Computed values

Li3Lu2ScPt3Si3 [Imm2] by r²SCAN → formation enthalpy -0.9 eV atom⁻¹
Bi2FeBa3O9 [#164], at 6 GPa by HSE → atomic volume 14 Å³/atom
AuCd2GaTe4 [I-42m] by r²SCAN → me* 0.04 m₀
GeSn4SeTe4 [#107] by r²SCAN (remark: doubtful: the cells may differ in a second way, such as a distortion that only some of them made, so their differences needn't come from the stated change) → lowest zone-center optical phonon frequency (negative if imaginary) -91.33 1/cm
MgZn4Se4Te [Imm2] by HSE → calculated band-gap energy 2.1 eV
CuK4P2S8 [#2] by HSE → lowest zone-center optical phonon frequency (negative if imaginary) 43.85 1/cm
WNbTiN3 [#174] by MACE-MPA-0 (machine-learned potential) → atomic volume 10 Å³/atom
Tl2LiRbBrCl3 [#6] by r²SCAN (remark: without LO-TO splitting) → maximum zone-center phonon frequency (no LO-TO splitting) 351 1/cm
NbTiGeC [#164] by r2SCAN+rVV10 → formation enthalpy -0.8 eV atom⁻¹
Sn8CoFe3 [#89] by PBEsol+DMFT → maximum long-time d-shell magnetic moment in the paramagnetic phase 1.597 μ_B, max. d-shell μ_inst 2.202 μ_B, mass enhancement factor 3.469
KB2BiO6 [R-3] by GGA-PBEsol → VRH shear modulus G 28.67 GPa, isotropic Young's modulus in the Voigt–Reuss–Hill (VRH) scheme 72.54 GPa, c11 136.2 GPa, c12 33.00 GPa, c13 30.41 GPa
CuCs2Fr2Br3 [#65] by BLYP+SOC → formation enthalpy -1.4 eV atom⁻¹